According to RPBE + defect scattering theory, Ti vacancy in TiSi (Pnma) (remark: not checked against measurements; only the initial slope, as a whole at.% may add far less) has a Δρ0,avg/c in the dilute limit of 109 μΩ cm per at.%. According to r2SCAN meta-GGA, an extra K atom in porous organosilicate glass (SiCOH) with two methyl groups to three Si (charge +1, mean over cells) (remark: the glass is a bond-switching model) has a Bader charge of K in the initial state of the migration of 0.91 e, a N↑ − N↓ in the initial state of migration of 0 μB, a shortest interatomic distance to K in the initial state of migration of 2.76 Å and a strain energy of the amorphous host at the initial state of the hop of 0.33 eV. At the binary-encounter-Bethe (BEB) theory on Hartree-Fock orbitals with an ωB97M-V threshold level, gaseous TiCl4(OMe2) (name: tetrachloro(dimethyl ether)titanium) (remark: not checked against measurements; Hartree-Fock's electronic state may differ from DFT's) shows a total ionisation cross section σ_ion for 12 eV electrons of 0.306 Å², a total ionisation cross section σ_ion for 15 eV electrons of 2.09 Å², a total ionisation cross section σ_ion for 20 eV electrons of 7.11 Å², a total ionisation cross section σ_ion for 30 eV electrons of 14.2 Å², a total ionisation cross section σ_ion for 50 eV electrons of 20.3 Å² and a total ionisation cross section σ_ion for 70 eV electrons of 21.7 Å². At the r2SCAN meta-GGA level, an O atom (bonded to 2 In, 1 Ga and 1 Zn; 3.74 Å from the defect) at an O vacancy holding one H (charge +1; as H on metal; the missing O was bonded to 1 In and 2 Ga; nearest metals Ga at 2.1 Å, Ga at 2.4 Å, In at 2.7 Å, Zn at 3.2 Å and Zn at 3.2 Å) in amorphous In-Ga-Zn-O (In:Ga:Zn = 2:1:2) (remark: not checked against measurements; a learned potential made the glass; without the cell's charged background, about 0.2 eV higher per unit of positive charge; with the core hole its sign may differ) shows an O 1s XPS binding energy shift (initial-state approximation) referenced to the mean of all O sites in the defect-free film of 0.27 eV and an initial-state ΔBE(O 1s) vs. the same atom without the defect of 0.14 eV. According to r2SCAN+rVV10//rev-vdW-DF2, the reaction CHNH2* → CNH2* + H* on Si-terminated PtSi(011) (axes b < a < c) (remark: the same calculation in rev-vdW-DF2 missed its lab check) has a forward barrier Ea,fwd, referenced to the adsorbed reactant of 1.73 eV. At the ωB97M-V//ωB97X-D3(BJ) level, the gas-phase dissociative electron attachment e⁻ + Pd(CO) → Pd⁻ + CO (remark: not checked against measurements) shows a thermodynamic energy threshold E_thr at 0 K of 1.32 eV. At the DD-PBE0 level, one N atom replacing one O atom in amorphous Ga-Zn oxide (Ga:Zn atomic ratio 1:1) (relative to half a molecule each of N2 and O2, electron chemical potential at the CBM, O site with original nearest neighbours Ga at 1.80, 1.83 Å and Zn at 1.95 Å) (remark: a learned potential made the glass; not checked against measurements, and a related check on crystals missed; a single hole may be bound too weakly; one site in one model) shows an E_form, charge state 0 of 4.62 eV. According to r2SCAN meta-GGA, an O atom (bonded to 1 In and 2 Ga; 2.55 Å from the defect) at an O vacancy holding one H (charge -1; as H on metal; the missing O was bonded to 3 Ga; nearest metals Ga at 1.8 Å, Ga at 2.2 Å, Ga at 2.4 Å, Ga at 2.8 Å and Zn at 3.2 Å) in amorphous In-Ga-Zn oxide (In:Ga:Zn = 1:4:1) (remark: such values missed their lab check; a learned potential made the glass; it may ionize in a larger cell; metals trap two of the electrons, and in HSE06 such forms are almost never as stable as charge +1) has an oxygen-17 quadrupolar coupling C_Q of 6.48 MHz and a quadrupolar asymmetry of 0.36. According to RPBE//rev-vdW-DF2, the reaction WF6* + H* → WF5* + HF* on Si-terminated tetragonal WSi2(112) (remark: only an estimate, as no saddle converged; further bonds break past the saddle) has a ΔE‡ from the separately adsorbed reactants of 1.90 eV. At the transition-state theory on r2SCAN+rVV10 level, the reaction Si-O + H2O → Si-OH + H-O of one molecule with one Si-O bond in FSG dielectric (SiOF) with [F] = 7 at.% (Si36F8O68) (one typical bond, r = 1.62 Å, θ(Si–O–Si) = 150°, nearest neighbors of attacked Si: 4 O, of leaving O: 2 Si) (remark: not checked against measurements; the glass is a bond-switching model; may be several orders of magnitude too high; no tunnelling or back reaction) shows a log₁₀ k (k in s⁻¹, from the reactant complex, 25 °C) of -17.3 and a decadic logarithm of the rate in s⁻¹, normalised per bond, with the dissolved molecules in equilibrium with 1 bar of gas at 25 °C of -17.4. At the B2GP-PLYP-D3(BJ)//ωB97X-D3(BJ) level, GeHFCl⁻ formation by electron attachment to gas-phase GeH2FCl with loss of a neutral hydrogen atom (remark: not checked against measurements) shows a thermodynamic energy threshold E_thr at 0 K of 0.62 eV. According to ωB97M-V without VV10//ωB97X-D3(BJ), gaseous CrI (name: chromium monoiodide) has a magnitude of the dipole moment of 5.99 D. At the PBE0-D3(BJ)//ωB97X-D3(BJ) level, gaseous Mo(CNMe) (name: (methyl isocyanide)molybdenum) (remark: a ground state's spin is unsure) shows a VIE of 6.49 eV. At the r2SCAN+rVV10 on rescaled PBEsol geometries level, the [1-10] step on the (110) surface of W (Im-3m) (no reconstruction, monolayer-high, from the (9 9 -2) vicinal surface with 14.2 Å wide terraces) (remark: such dipoles came out smaller than the few measured ones) shows an electric dipole moment of one repeat length of step (positive for work function change ΔΦ < 0) of 0.389 D. According to HSE06 on r2SCAN geometries, an O atom (bonded to 3 In; 2.97 Å from the defect) at an O vacancy (charge +2; the missing O was bonded to 2 In, 1 Ga and 1 Zn; nearest metals Zn at 2.1 Å, In at 2.5 Å, In at 2.5 Å, Ga at 2.7 Å and In at 3.5 Å) in amorphous In-Ga-Zn-O (In:Ga:Zn = 3:1:1) (remark: such values missed their lab check; a learned potential made the glass; includes a lasting rearrangement of the glass) has an oxygen-17 quadrupolar coupling C_Q of 5.23 MHz. At the r2SCAN+rVV10 with HSE06 band edges + a hydrogenic model with r2SCAN's band mass level, interstitial Cu in 2H-MoS2 (P63/mmc) (remark: a lower state may be missing; less sure for a partly filled d or f shell) shows a (0/+1) defect level above the top of the valence band of 1.39 eV and a (0/+1) defect level below the bottom of the conduction band of 0.09 eV. At the optB88-vdW//rev-vdW-DF2 level, atomic N adsorbed on Mo/Si-terminated tetragonal MoSi2(110) (remark: the same calculation in rev-vdW-DF2 missed its lab check) shows a formation energy relative to NH3(g) and H2(g) of -0.61 eV. According to harmonic transition-state theory on RPBE//rev-vdW-DF2, NH3* dissociation to NH2* + H* on the RhAl(110) surface exposing both Al and Rh has a log10(kf/s⁻¹) at 200 °C of 1.9, a log10(kf/s⁻¹) at 300 °C of 3.8, a log10(kf/s⁻¹) at 400 °C of 5.1, a 300 °C reverse rate constant per site at unit coverages, log10(k/s⁻¹) of 4.1 and a reactive sticking coefficient at 300 °C (log10) of -8.4. According to rev-vdW-DF2, cyclo-CH2CH2CH2CHCHCH adsorbed on Ru(10-15) has a shortest C–Ru bond length between adsorbate and surface of 2.14 Å and a longest carbon-carbon bond length in the adsorbate of 1.53 Å. At the HSE06 ΔSCF on r2SCAN+rVV10 geometries level, an O atom (in C6H19GaHfN3O2; bonded to H and Ga; accepting an H bond from O) of the adsorbed product of the step Ga-O-H* + Hf(NMe2)4 → Ga-O-Hf(NMe2)3* + HNMe2 (earlier: GaMe3 binds at O-H and loses Me as CH4, then H2O replaces the grafted group's Me with OH, releasing CH4 (twice)) on α-cristobalite SiO2(101) with 4.9 single silanols per nm² (coverage 0.61 per nm²) (remark: not checked against measurements; the product may have lower forms) shows a ΔEB(O 1s) relative to O bound to 2 H in H2O(g) of -1.98 eV. According to PBE0-D3(BJ)//ωB97X-D3(BJ), the gas-phase dissociative electron attachment e⁻ + MgEt(OH) → MgEt⁻ + OH (remark: not checked against measurements) has a thermodynamic energy threshold E_thr at 0 K of 3.64 eV. At the rev-vdW-DF2 level, Co(CO)3(NO)(ads) → Co(CO)3(ads) + NO(ads) on CoSi2(111) with Si termination (remark: this method missed its lab check; the path may rise further; only an estimate, as no saddle converged) shows a forward barrier Ea,fwd, referenced to the adsorbed reactant of 0.45 eV and a transition-state energy referenced to the vapor-phase reactant of 0.06 eV. According to rev-vdW-DF2, SiCl2 on Si-terminated Mo5Si3(110) has a ΔZPE of adsorption of 0.04 eV, a net atoms-in-molecules (AIM) charge of the adsorbate of -0.27 e, a ΔΦ_ads at an area of 1.01 nm² per adsorbate of 0.51 eV and a maximum harmonic vibrational wavenumber of the adsorbate of 501 1/cm. According to a mean-field microkinetic model on rev-vdW-DF2 (worse than guessing on published processes), thermal ALD of NiSi on Ni/Si-terminated NiSi(111) from NiCl2, then SiH3Cl (doses: 10 Pa for 2 s then 100 Pa for 10 s, with 5 s purges) (remark: this model missed its lab check; growth from the precursor alone may be false; some by-products' volatility is assumed; by-products leave only because the model's crowding weakens their binding; unlimited, CVD-like growth from an endless supply of gas, with solid NiCl2 favoured; the amount may depend on the film's assumed reach) has a net Ni growth per cycle at 300 °C of 25 atoms/nm² and a net Si growth per cycle at 300 °C of 25 atoms/nm².